DFT results

| crystal | system | method | remark | result |
|---|---|---|---|---|
| amorphous oxide of Ga and Zn in the atomic ratio 1:5 | 60 Zn atoms, no defects, quench #3 | DFT (r2SCAN) | such values missed their lab check; a learned potential made the glass | mean size of the quadrupole coupling C_Q of ⁶⁷Zn (over all) 21.8 MHz; mean size of the quadrupole coupling C_Q of ⁶⁷Zn (over the 47 bonded to 4 O) 21.9 MHz; mean size of the quadrupole coupling C_Q of ⁶⁷Zn (over the 11 bonded to 5 O) 16.3 MHz |
| amorphous Ga-Zn oxide (Ga:Zn = 5:1) | 12 Zn atoms, defect-free, quenched sample 8 | DFT (r2SCAN) | such values missed their lab check; a learned potential made the glass | mean size of the quadrupole coupling C_Q of ⁶⁷Zn (over all) 18.0 MHz; mean size of the quadrupole coupling C_Q of ⁶⁷Zn (over the 9 bonded to 4 O) 19.4 MHz; mean size of the quadrupole coupling C_Q of ⁶⁷Zn (over the 3 bonded to 5 O) 13.8 MHz |